Computed values

Q: What does HSE06+D3(BJ) give for trigonal Ti<sub>3</sub>S<sub>2</sub>Se<sub>4</sub> in #156 (biaxial ε<sub>∥</sub> = +1%, (0001) plane)?
A: The theoretical bandgap is 0.00 eV.

Task: estimate the LDA result for rhombohedral LuC<sub>3</sub>O<sub>6</sub>H<sub>3</sub> in #160.
Answer: theoretical bandgap 3.80 eV

Task: estimate the HSE06 result for tetragonal Pd<sub>7</sub>In in #139 (+3% [100] uniaxial strain, lateral dimensions fixed).
Answer: theoretical bandgap 0.00 eV

Task: estimate the HSE06+D3(BJ) result for monoclinic V<sub>4</sub>I<sub>3</sub>Br<sub>5</sub> in #8 (remark: not the ground state).
Answer: theoretical bandgap 3.63 eV

As measured, In (phase not stated) has a band gap of 0 eV (a metal, no gap).
Q: What does BEEF-vdW give for hcp In in P63/mmc?
A: The theoretical bandgap is 0.00 eV.

Task: estimate the HSE06 result for GaAl5N6 in P3m1 (-1% uniaxial strain along [0001]).
Answer: theoretical bandgap 4.14 eV

Q: What does HSE03+SOC give for monoclinic Sr<sub>2</sub>Lu<sub>2</sub>Cu<sub>2</sub>Se<sub>3</sub>S<sub>3</sub> in #8?
A: The theoretical bandgap is 1.82 eV.

Q: What does HSE06 give for rhombohedral RbBiTe<sub>2</sub> in #166?
A: The theoretical bandgap is 1.56 eV.

In experiments on Cs (bcc, Im-3m), the band gap is 0 eV (a metal, no gap).
Q: What does HISS give for rhombohedral Cs in #166?
A: The theoretical bandgap is 0.00 eV.

Q: What does HSE06 give for orthorhombic Al<sub>3</sub>NPAs in #44 (biaxial ε<sub>∥</sub> = -2%, (001) plane)?
A: The theoretical bandgap is 0.79 eV.

Task: estimate the AM05 result for cubic Hg<sub>4</sub>SeS<sub>3</sub> in #215.
Answer: theoretical bandgap 0.00 eV

Task: estimate the M05-2X result for orthorhombic Sr<sub>3</sub>SnSe<sub>4</sub> in #65.
Answer: theoretical bandgap 4.68 eV

Q: What does HSE06 give for tetragonal GaAl<sub>4</sub>P<sub>5</sub> in #82 (biaxial ε<sub>∥</sub> = -1.6%, (001) plane)?
A: The theoretical bandgap is 2.16 eV.

Task: estimate the HSE06 result for tetragonal YTaGa in #129 (keeping the ScTaGa lattice).
Answer: theoretical bandgap 0.00 eV

Task: estimate the PBEsol+DMFT result for tetragonal Sc<sub>2</sub>TiGaC in #123.
Answer: theoretical bandgap 0.00 eV

Task: estimate the HSE06 result for monoclinic LuNbO<sub>4</sub> in #14.
Answer: theoretical bandgap 3.56 eV

Task: estimate the M05 result for rhombohedral CsTlO<sub>2</sub> in #166 (biaxially strained by -2.25% in the (0001) plane, cell otherwise fixed).
Answer: theoretical bandgap 3.62 eV

Q: What does DD-r2SCANH give for tetragonal MgLi<sub>2</sub>SnTe<sub>4</sub> in #82 (external pressure of 1 GPa)?
A: The theoretical bandgap is 2.37 eV.

As measured, CdSiP2 (chalcopyrite, I-42d) at ambient pressure has a band gap of 2.3 eV.
Q: What does GW (G₀W₀@HSE06) give for chalcopyrite CdSiP<sub>2</sub> (external pressure of 2 GPa)?
A: The theoretical bandgap is 2.00 eV.

Task: estimate the vdW-DF-C09 result for trigonal RbLiHgF<sub>6</sub> in #149.
Answer: theoretical bandgap 0.00 eV

Task: estimate the SCAN result for rhombohedral CdAlAsSe in #160.
Answer: theoretical bandgap 1.52 eV

Q: What does HSE06 give for rhombohedral KNO<sub>3</sub> in #155?
A: The theoretical bandgap is 5.15 eV.

Q: What does HSE06 give for monoclinic AuVO<sub>3</sub> in #8?
A: The theoretical bandgap is 2.17 eV.

Q: What does PBEsol give for monoclinic Pt<sub>4</sub>Pd<sub>3</sub>Au<sub>5</sub> in #8?
A: The theoretical bandgap is 0.00 eV.

Q: What does HSE06+D3(BJ) give for Sb3AsS2Se4 in Cm?
A: The theoretical bandgap is 0.42 eV.

Task: estimate the HSE03+SOC result for tetragonal Zr<sub>2</sub>Nb in #139 (keeping the Ta<sub>2</sub>Nb lattice).
Answer: theoretical bandgap 0.00 eV

Task: estimate the HSE03 result for rhombohedral TiMoC<sub>2</sub> in #160.
Answer: theoretical bandgap 0.00 eV

Q: What does HSE06 give for orthorhombic Pb<sub>4</sub>SnS<sub>3</sub>TeSe in #44 (remark: doubtful: the cells may differ in a second way, such as a distortion that only some of them made, so their differences needn't come from the stated change)?
A: The theoretical bandgap is 0.60 eV.

Q: What does r2SCAN+rVV10 give for orthorhombic Hf<sub>2</sub>CuNi in #38?
A: The theoretical bandgap is 0.00 eV.

Task: estimate the HSE06 result for Zr7Cr in Cmmm (on the lattice of Ta7Cr).
Answer: theoretical bandgap 0.00 eV

Task: estimate the TASK result for tetragonal Ga<sub>4</sub>GeSb<sub>2</sub>Te in #121.
Answer: theoretical bandgap 0.95 eV

Task: estimate the HSE06 result for gamma′-TaCo<sub>3</sub> (biaxially strained by +1.5% in the (001) plane, cell otherwise fixed).
Answer: theoretical bandgap 0.00 eV